Ru(chd)(CO)3 adsorbed on Ru(0001) precovered with 5.0 O per nm², 1.59 nm² cell, chd: 1,3-cyclohexadiene / RPBE//rev-vdW-DF2 (remark: the same calculation in rev-vdW-DF2 missed its lab check on clean surfaces) / adsorption energy (negative if bound): -0.27 eV / change in adsorption energy from the clean surface (positive if weaker): 0.93 eV
acetic acid adsorbed on Si(111), with one Cl on each top Si atom, coverage 0.87 per nm², intact / ωB97M-V//r²SCAN+rVV10 (remark: not checked against measurements) / adsorption energy (negative if bound): -0.26 eV
Sn(NMe2)4 adsorbed on hydroxylated monoclinic HfO2(-111), with 2.3 terminal OH and 2.3 bridging OH per nm², coverage 0.76 per nm², intact / HSE06-D3//r²SCAN+rVV10 (remark: not checked against measurements; at best metastable, as a reacted form is lower in r2SCAN+rVV10) / adsorption energy (negative if bound): -2.33 eV
[Al(NMe2)3]2 adsorbed on α-cristobalite SiO2(101) with 4.9 single silanols per nm², molecular adsorbate, areal density 0.61 nm⁻² / ωB97M-V//r²SCAN+rVV10 (remark: the same calculation in r2SCAN+rVV10 missed its lab check) / adsorption energy (negative if bound): -1.35 eV
TiCl4 adsorbed at a fluorinated α-Al2O3(1-102) surface carrying 8.2 singly coordinated and 8.2 bridging F atoms per nm², molecular adsorbate, areal density 0.82 nm⁻² / RPBE-D3//r²SCAN+rVV10 (remark: not checked against measurements; the surface is metastable, as it has a lower form; at best metastable, as a reacted form is lower in r2SCAN+rVV10; a bond of the surface opens) / adsorption energy (negative if bound): -1.05 eV
SiH3OC(CH3)(CHC(CH3)(O)) adsorbed on Mo(110) / rev-vdW-DF2 (remark: this method missed its lab check; a lower, chelated state may have been missed; some starts fell apart, so it may be short-lived) / adsorption energy (negative if bound): -4.38 eV / formation energy (against CH4(g), H2O(g), SiH4(g) and H2(g)): 0.76 eV
Ru(acac)3 adsorbed on hydroxylated monoclinic ZrO2(-111), with 4.5 bridging OH per nm², coverage 0.56 per nm², intact / RPBE-D3//r²SCAN+rVV10 (remark: not checked against measurements; partly dissociated, with a bond stretched by over 18%; a bond of the surface opens) / adsorption energy (negative if bound): -1.79 eV
Al(NMe2)3 adsorbed on bare RuAl(110), molecular adsorbate, areal density 1.00 nm⁻² / vdW-DF2 (remark: the same calculation in r2SCAN+rVV10 missed its lab check; counts from the monomer, though the vapour can be largely dimers) / adsorption energy (negative if bound): -1.57 eV
GaEt3 adsorbed on bare anatase TiO2(101), coverage 0.86 per nm², intact / ωB97M-V//r²SCAN+rVV10 (remark: not checked against measurements) / adsorption energy (negative if bound): -1.42 eV
SiH4 on fluorinated bixbyite Y2O3(111) (9.3 F/nm²), molecular adsorbate, areal density 0.52 nm⁻² / RPBE-D3//r²SCAN+rVV10 (remark: not checked against measurements; one of several forms of this termination) / adsorption energy (negative if bound): 0.05 eV
C2H6 adsorbed on Si-terminated tetragonal WSi2(112) / RPBE//rev-vdW-DF2 (remark: the same calculation in rev-vdW-DF2 missed its lab check) / adsorption energy (negative if bound): 0.12 eV / formation energy (against CH4(g) and H2(g)): 0.95 eV
AlMe2Cl adsorbed on AlN(0001), with NH2 on three in four of the top Al atoms and NH3 on the rest, molecular adsorbate, areal density 1.00 nm⁻² / rev-vdW-DF2//r²SCAN+rVV10 (remark: not checked against measurements; the slab has an unscreened polarization field; counts from the monomer, though the vapour can be largely dimers) / adsorption energy (negative if bound): -1.18 eV